DFT results

hybrid DFT (HSE06) predicts that Zn3Li3PTe3 (space group Cmc2_1) has a net magnetic moment of 0.00 μB/atom. DFT (r2SCAN) predicts that ScBi2KO6 (space group R3) has a static dielectric constant of 26.2. DFT (PBEsol) gives In2Mg3Li (space group P-62m) a resistivity at 300 K of a square wire 8 nm wide of 26.3 μΩ cm. G0W0@r²SCAN gives NaOH (space group P2_1) a least direct gap by G0W0 from r2SCAN of 7.46 eV and an excess of the least direct gap over the band gap by G0W0 from r2SCAN of 0.15 eV. DFT (r2SCAN) predicts that InZn2KTe4 (space group Ama2) has a density of 4.84 g/cm³ and a cohesive energy of 2.58 eV/atom. DFT (r2SCAN) gives Pd2Sr2SiP (space group P-6m2) a density of 5.41 g/cm³ and a states at Fermi level of 0.64 per eV per atom. isotropic Eliashberg theory in PBEsol predicts that Al3Re2Ge (space group P4mm) has a superconducting temperature by isotropic Eliashberg theory of 9.6 K. DFT (r2SCAN) predicts that Pb2NaCsTe3 (space group R3m) has a formation energy of -0.76 eV/atom. r²SCAN+rVV10 gives FeGa3As4 (space group P-4m2) a volume of 22.2 Å³/atom. r²SCAN+rVV10 gives LiNa2I5 (space group C2/m) a density of 4.15 g/cm³, an energy above competing phases of 34 meV/atom and a cohesive energy of 2.44 eV/atom. Measurements on Bi2O3 (P21/c) find a density of 9.371 g/cm³ (α (bismite), 298 K, X-ray density) and a cohesive energy of 1735.6 kJ/mol (298 K, standard enthalpy of atomisation). r²SCAN+rVV10 gives α-Bi2O3 (space group P21/c) a density of 9.52 g/cm³, an energy above competing phases of -52 meV/atom and a cohesive energy of 4.07 eV/atom. derived from G0W0@r²SCAN gives WNb2BaSe6 (space group P-62m) (start: r²SCAN) a calculated mismatch between the G0W0 gap and 1.7 eV of 0.14 eV.